| Formula | Symmetry | Method | Debye temperature derived from elastic moduli [K] |
|---|---|---|---|
| NbAg2Au | I4/mmm, #139 | PBEsol | 251.5 |